{"compound": "orthorhombic KMgScTe3", "space_group": "Cmcm", "method": "DFT (r2SCAN)", "net magnetization [μB/atom]": 0.0}
{"compound": "LiGa2", "space_group": "Immm", "method": "DFT (r2SCAN)", "net magnetization [μB/atom]": 0.0}
{"compound": "tetragonal KCu2S2", "space_group": "I4/mmm", "method": "DFT (r2SCAN)", "net magnetization [μB/atom]": 0.0}
{"compound": "trigonal InGaHfS5", "space_group": "P-3m1", "method": "r2SCAN+rVV10", "net magnetization [μB/atom]": 0.0}